{"compound": "gaseous AlClBr2", "system": "name: dibromochloroaluminium", "method": "r2SCAN-D4//ωB97X-D3(BJ)", "remark": "not checked against measurements", "EA_v [eV]": 0.27, "adiabatic EA [eV]": 1.60, "vertical electron detachment energy of the anion [eV]": 2.74}
{"compound": "gaseous CF2BrI", "system": "name: bromodifluoroiodomethane", "method": "CCSD(T)//ωB97X-D3(BJ)", "remark": "not checked against measurements", "EA_v [eV]": 0.35, "adiabatic EA [eV]": 1.47, "vertical electron detachment energy of the anion [eV]": 2.58}
{"compound": "gaseous Ru(PF3)2", "system": "name: bis(trifluorophosphine)ruthenium", "method": "B2GP-PLYP-D3(BJ)//ωB97X-D3(BJ)", "remark": "not checked against measurements; a ground state's spin is unsure; spin-contaminated; an electronic state is unsure", "EA_v [eV]": 1.21}
{"compound": "gaseous SnOI2", "system": "name: diiodooxotin", "method": "PBE0-D3(BJ)//ωB97X-D3(BJ)", "remark": "not checked against measurements; probably a little low, as the bonds to iodine come out too short", "EA_v [eV]": 1.79, "vertical electron detachment energy of the anion [eV]": 3.69}
{"compound": "gaseous SiHI", "system": "name: iodosilylene", "method": "r2SCAN-D4//ωB97X-D3(BJ)", "remark": "not checked against measurements", "EA_v [eV]": 1.48, "adiabatic EA [eV]": 1.68, "vertical electron detachment energy of the anion [eV]": 1.73}
{"compound": "gaseous Ni(CO)", "system": "name: carbonylnickel", "method": "B2GP-PLYP-D3(BJ)//ωB97X-D3(BJ)", "remark": "not checked against measurements", "EA_v [eV]": 0.54, "adiabatic EA [eV]": 0.69, "vertical electron detachment energy of the anion [eV]": 0.67}
{"compound": "gaseous CCl2", "system": "name: dichloromethylene", "method": "PBE0-D3(BJ)//ωB97X-D3(BJ)", "remark": "not checked against measurements", "EA_v [eV]": 1.33, "vertical electron detachment energy of the anion [eV]": 2.07}
{"compound": "gaseous SnF4(CO)", "system": "name: carbonyltetrafluorotin", "method": "ωB97M-V//ωB97X-D3(BJ)", "remark": "not checked against measurements", "EA_v [eV]": 0.95, "adiabatic electron affinity (anion is a weakly bound complex of fragments) [eV]": 2.35, "VDE of the anionic complex of weakly interacting fragments [eV]": 4.10}
{"compound": "gaseous Zr(NMe2)", "system": "name: (dimethylamido)zirconium", "method": "ωB97M-V//ωB97X-D3(BJ)", "remark": "not checked against measurements; a ground state's spin is unsure; an electronic state is unsure", "EA_v [eV]": 0.28}
{"compound": "gaseous Ta(NH2)", "system": "name: amidotantalum", "method": "PBE0-D3(BJ)//ωB97X-D3(BJ)", "remark": "not checked against measurements", "EA_v [eV]": 0.26, "adiabatic EA [eV]": 0.29, "vertical electron detachment energy of the anion [eV]": 0.36}
{"compound": "gaseous Mo(NMe2)3", "system": "name: tris(dimethylamido)molybdenum", "method": "B2GP-PLYP-D3(BJ)//ωB97X-D3(BJ)", "remark": "not checked against measurements; spin-contaminated; an electronic state is unsure", "EA_v [eV]": -0.16, "adiabatic EA [eV]": -0.08, "vertical electron detachment energy of the anion [eV]": -0.08}
{"compound": "gaseous ScCl2", "system": "name: scandium dichloride", "method": "CCSD(T)//ωB97X-D3(BJ)", "remark": "not checked against measurements; spin-contaminated; not a one-electron transition, so may not be a spectrum's first strong band", "EA_v [eV]": 1.76, "vertical electron detachment energy of the anion [eV]": 1.75}